Computed values

1. AsB (space group F4̄3m), (110)[11̄0] shear loading, all other σ_ij = 0: r²SCAN strain energy (at 21% shear strain) 198.1 meV/atom, strain energy (at 24.5% shear strain) 262.9 meV/atom, strain energy (at 28% shear strain) 333.4 meV/atom, strain energy (at 31.5% shear strain) 408.7 meV/atom, strain energy (at 35% shear strain) 487.8 meV/atom, strain energy (at 38.5% shear strain) 570.0 meV/atom
2. initially bare Al(111), then modified (added Cl: 3.6 per nm²), recoil ejection of AlCl from the surface, kick along the outward normal to the group fragment of 1 Al and 1 Cl as a whole, which has 2 Al-Al and 2 Al-Cl bonds to the surface and whose Al lies 1.65 Å below the highest atom, 0.83 nm² cell at 0 K, one trajectory after a recoil of 2.249 eV, the departing fragment being the kicked atoms with any ligands that hung on them, less any that have broken away: r2SCAN molecular dynamics magnetic moment within the departing fragment's atomic spheres (at 21.87 fs) 0.00 μB, magnetic moment within the departing fragment's atomic spheres (at 44.15 fs) 0.00 μB, magnetic moment within the departing fragment's atomic spheres (at 102.58 fs) 0.00 μB, magnetic moment within the departing fragment's atomic spheres (at 231.14 fs) 0.00 μB
3. Cu(111) surface, no adsorbates or surface termination groups, reaction CoCp(CO)2 → Co(C5H5)(CO)* + CO* (dissociative adsorption), 0.88 nm² simulation cell: RPBE//r2SCAN+rVV10 (remark: not checked against measurements; a structure isn't fully relaxed) adsorption energy before reaction (negative if bound) 0.69 eV, reaction energy (from the separated reactants to the product) 0.49 eV
4. H-transfer step from adsorbed CoH(PF₃)₃ to the Co(0001) surface, CoH(PF₃)₃* → Co(PF₃)₃* + H*: r2SCAN+rVV10//rev-vdW-DF2 (remark: the same calculation in rev-vdW-DF2 missed its lab check) activation barrier from the adsorbed reactant 0.17 eV
5. amorphous In-Ga-Zn oxide (In:Ga:Zn = 3:2:1), O atom (bonded to 2 In and 1 Ga; 3.54 Å from the defect) at an O vacancy holding one H (charge +1; as H on metal; the missing O was bonded to 1 In, 2 Ga and 1 Zn; nearest metals Ga at 1.9 Å, In at 2.4 Å, Zn at 2.5 Å, Ga at 2.6 Å and Ga at 3.5 Å): r²SCAN (remark: such values missed their lab check; a learned potential made the glass) quadrupole coupling C_Q of ¹⁷O 2.23 MHz, field-gradient asymmetry η 0.31
6. AlP (F-43m) with 6.25% of the Al atoms replaced by C (1.5×10²¹ cm⁻³), periodic dopants in the neutral charge state, lattice vectors of the r2SCAN-relaxed undoped host, spin-orbit effects omitted: TASK on r2SCAN geometries (remark: not checked against measurements; other states lie between the host-like edges) theoretical gap between the doped cell's filled and empty bands (at the sampled k-points) 0.058 eV
7. monoclinic HfO₂ (space group P2₁/c), fluorine–lutetium complex (F_O–Lu_Hf), charge +1, spin 1/2, on the O site with 3 Hf at a mean 2.08 Å, about C1 symmetry, nucleus: Hf with 7 O at 2.04 to 2.26 Å, 3.51 Å from the atom with the most spin: HSE06 (remark: the isotropic part lacks core polarization) isotropic ¹⁷⁷Hf hyperfine coupling a -3.99 MHz, axial ¹⁷⁷Hf hyperfine coupling b (A∥ = a + 2b) 0.06 MHz
8. the (103)[010] symmetric tilt grain boundary in C11b MoSi2, pulled along its normal at 0 K with the lateral lattice held, 36-site bicrystal 3.2 Å across at its narrowest with boundaries 12 Å apart, 450 eV cutoff, strain counted from the clean bicrystal's length: r²SCAN (remark: not fully relaxed) radius of the largest void, to the nearest nucleus (at 15% strain) 2.5 Å, largest lateral slip between neighbouring atoms (at 15% strain) 1.0 Å
9. Ge–Si bond cleavage in Ge(SiH₃)(OH)₂-SiH₃ (a cluster model of SiGe) by HF in aqueous solution, +1 explicit H2O, [etchant] = 1 M, direct attack, no adduct formed: r2SCAN-D4/SMD//B3LYP-D4 (remark: this method missed its lab check; ωB97M-V's barriers for Ge and SiGe are far above those from measured etch rates) Gibbs energy barrier at 25 °C (largest rise from the reactants or any minimum reached first) 168.5 kJ/mol, log10 of the Eyring rate per bond in s⁻¹ (25 °C, 1 mol/L of etchant) -16.7
10. bare AlN(10-10), reaction N2H4 → NHNH2* + H* (dissociative adsorption), 0.93 nm² cell: rev-vdW-DF2//r2SCAN+rVV10 (remark: not checked against measurements) adsorption energy before reaction (negative if bound) -2.52 eV, reaction energy (from the separated reactants to the product) -3.09 eV, reaction energy (from the separated reactants to the product, at the best site found) -3.44 eV
11. a Si dangling bond (backed by three Si) near the interface of SiO2 on Si(001) (model 3), 0.8 Å into the Si from interface 2, total charge 0, reaction: Si• + HCl → Si-Cl + H: r2SCAN + harmonic transition-state theory (remark: one path at one site in one model; the released atom ends up bonded, not free; may include a change elsewhere in the stack; only H's modes are counted; no tunnelling; not checked against measurements) kinetic isotope effect on the reverse rate, hydrogen over deuterium (at 125 °C) 1.7, kinetic isotope effect on the reverse rate, hydrogen over deuterium (at 400 °C) 1.5
12. hydroxylated (0001) slab of hexagonal La₂O₃ (OH coverage: 10.0 nm⁻²), Cl atom (bonded to La of the surface; accepting 4 H bonds from O) of reacted SiCl4 (split into Cl3Si (on O) and Cl (on La)), surface coverage 0.83 nm⁻²: r2SCAN on r2SCAN+rVV10 geometries (remark: one of several forms of this termination; the surface is metastable, as it has a lower form; other products may be lower) Bader charge of Cl (ground state) -0.78 e
13. Ru-Ti compound RuTi (space group Pm3̄m), Fe solute, chemical-potential range limited by precipitation of the pure elements or by vacancies forming spontaneously, without other compounds as competing phases: r²SCAN (remark: this method missed its lab check; this route is in doubt) equilibrium activation energy of diffusion by Ru vacancies, from its most stable site (Ru-rich) 8.42 eV, equilibrium activation energy of diffusion by Ti vacancies, from its most stable site (Ru-rich) 4.95 eV, equilibrium activation energy of diffusion by Ru vacancies, from its most stable site (Ti-rich) 5.41 eV, equilibrium activation energy of diffusion by Ti vacancies, from its most stable site (Ti-rich) 8.72 eV
14. aqueous cleavage of the Si-N bond of Si(OSi(OH)3)(OH)2-NHSiH3 (a cluster model of nitride with silica on it) by water (helped by NH3), 3 additional explicit water molecules, 1 M etchant, associative mechanism: r2SCAN-D4/SMD//B3LYP-D4 (remark: this method missed its lab check) Gibbs energy of the reactant complex relative to the separated reactants (25 °C) -2.9 kJ/mol, Gibbs energy of the first transition state relative to the separated reactants (Si-O forms and H transfer, 25 °C) 38.2 kJ/mol, Gibbs energy of the first intermediate relative to the separated reactants (adduct, 25 °C) 23.1 kJ/mol, Gibbs energy of the second transition state relative to the separated reactants (H transfer, 25 °C) 39.4 kJ/mol, Gibbs energy of the second intermediate relative to the separated reactants (adduct, 25 °C) 11.0 kJ/mol, Gibbs energy of the product complex relative to the separated reactants (25 °C) -34.0 kJ/mol
15. single-layer GaSe-structured AlTe atop a polar single layer of α-In₂Se₃-structured In₂S₃, with 1×1 on 1×1 cells and the polar layer strained to fit, dipole of the polar layer oriented away from GaSe-type AlTe, placed on its sixfold side: optB86b-vdW (remark: not checked against measurements; rough, as the gap is nearly or fully closed) valence band maximum relative to the vacuum above -5.336 eV, conduction band minimum relative to the vacuum above -5.298 eV
16. thermal ALD of Rh on Rh(111) from Rh(acac)(cod), then AlH3(N(CH3)3), doses: 10 Pa for 2 s then 100 Pa for 10 s, with 5 s purges, acac: acetylacetonate, cod: 1,5-cyclooctadiene: a mean-field microkinetic model on optB88-vdW//rev-vdW-DF2 (worse than guessing on published processes) (remark: this model missed its lab check; the model has no sink for the precursor's carbon, so any that stays limits growth; the cycles deposit an excess of the co-reactant's metal, with solid RhAl favoured; the co-reactant alone keeps depositing its own metal) net Rh growth per cycle (100 °C) 0.00 atoms/nm²